Calculated properties

CCSD(T)//ωB97X-D3(BJ) run on gas-phase DI channel e⁻ + AsOF2 → 2e⁻ + AsF2⁺ + O (remark: not checked against measurements) finished: 0 K thermochemical threshold energy = 12.42 eV
PBE0-D3(BJ)//ωB97X-D3(BJ) run on gas-phase dissociative ionization e⁻ + In(NEtMe)2 → In(NEtMe) + NEtMe⁺ (rearranged) + 2 e⁻ (remark: not checked against measurements) finished: 0 K thermochemical threshold energy = 5.88 eV
ωB97M-V//ωB97X-D3(BJ) run on the gas-phase dissociative ionization e⁻ + RhBr4 → RhBr3⁺ + Br + 2 e⁻ (remark: not checked against measurements; a ground state's spin is unsure) finished: 0 K thermochemical threshold energy = 11.11 eV
PBE0-D3(BJ)//ωB97X-D3(BJ) run on gas-phase dissociative electron attachment e⁻ + CoCp(CO)(N2) → Co(CO)(N2) + Cp⁻ (remark: not checked against measurements; a ground state's spin is unsure) finished: 0 K thermochemical threshold energy = 1.21 eV
B2GP-PLYP-D3(BJ)//ωB97X-D3(BJ) run on formation of rearranged Zr(SH)⁻ and neutral SH by DEA to gaseous Zr(SH)2 (remark: not checked against measurements; a ground state's spin is unsure) finished: 0 K thermochemical threshold energy = 1.44 eV
PBE0-D3(BJ)//ωB97X-D3(BJ) run on gas-phase dissociative ionization e⁻ + GeH2(OMe)2 → GeH(OMe)2 + H⁺ + 2 e⁻ (remark: not checked against measurements) finished: 0 K thermochemical threshold energy = 16.99 eV
PBE0-D3(BJ)//ωB97X-D3(BJ) run on gas-phase EI fragmentation pathway VOBr2 + e⁻ → VBr2 + O⁺ + 2e⁻ (remark: not checked against measurements) finished: 0 K thermochemical threshold energy = 19.33 eV
CCSD(T)//ωB97X-D3(BJ) run on the gas-phase dissociative electron attachment e⁻ + SiClI → SiI + Cl⁻ (remark: not checked against measurements) finished: 0 K thermochemical threshold energy = 0.71 eV